Crystal; System; Functional; Remark; Reaction energy of the ligand's uptake [eV]
α-Al2O3(0001) slab with a fluorinated surface holding 10.2 F per nm²; reaction Al(OCH3)2* + F* + CH3OH(g) → Al(OCH3)3* + HF(g) at a top Al atom (originally bonded to 3 F and 3 O), 1.37 nm² cell of a rebuilt version of the surface; r2SCAN+rVV10; "not checked against measurements; the starting site has a lower form; the surface has many rebuilt forms, and lower ones may exist"; 0.11
a-AlF3; reaction Al* + F* + SiI4(g) → AlI* + SiFI3(g) at a top Al atom (originally bonded to 5 F), surface unit cell of 1.39 nm²; ωB97M-V//r2SCAN+rVV10; "not checked against measurements; one site of one small amorphous model"; -0.11
chlorinated m-HfO2(-111) with 9.2 Cl/nm²; reaction Hf(HCOO)* + Cl* + HCOOH(g) → Hf(HCOO)2* + HCl(g) at a top Hf atom (originally bonded to 4 O and 3 Cl), surface unit cell of 1.31 nm²; HSE06-D3(BJ)//r2SCAN+rVV10; "not checked against measurements; a state may be metastable; includes the strain of a crowded layer; may include a rearrangement of the surface"; -0.77
fluorinated bixbyite In2O3(111) with 3.4 F/nm²; reaction In* + F* + H(Me2amd)(g) → In(Me2amd)* + HF(g) (Me2amd = N,N'-dimethylacetamidinate) at a top In atom (originally bonded to 3 O and 3 F), surface unit cell of 1.78 nm²; HSE06-D3(BJ)//r2SCAN+rVV10; "not checked against measurements; a state may be metastable"; -0.02